Computed values

Ba2CoGa in R3m, +0.5% uniaxial strain along [11-20] by DFT (r2SCAN) -> min. optical phonon freq. at Γ (imag. as negative) 30.70 cm^-1
ThOHBr in R$\bar{3}$m by r2SCAN+D4 -> min. optical phonon freq. at Γ (imag. as negative) 56.41 cm^-1, average high-frequency dielectric constant 4.519, directionally averaged long-wavelength refractive index 2.126, birefringence n$_{∥}$ − n$_{⊥}$ relative to the optic axis -0.192
Sr$_{2}$H$_{4}$SeS$_{3}$ in Cm, uniaxial strain ∥ [001]: -3% by PET-OMat-S+D3(BJ) (machine-learned potential) -> min. optical phonon freq. at Γ (imag. as negative) 23.35 cm^-1
Hg$_{5}$STe$_{4}$ in Imm2 by Stillinger-Weber (force field) -> min. optical phonon freq. at Γ (imag. as negative) 33.32 cm^-1